First-principles data

Q: What does r2SCAN+rVV10 give for an unsupported 6-cation-layer HfO$_{2}$ (100) slab cleaved from the monoclinic P21/c phase (2 added O (peroxo) per side per 27 Å² cell) (remark: not checked against measurements)?
A: The surface stress along the 5.18 Å cell edge (tensile positive) is 0.78 N/m, the surface stress σ$_{s}$ perpendicular to the 5.18 Å cell vector (negative if compressive) is 1.71 N/m and the absolute value of the shear surface stress τ$_{xy}$ with x parallel to the 5.18 Å lattice vector is 1.74 N/m.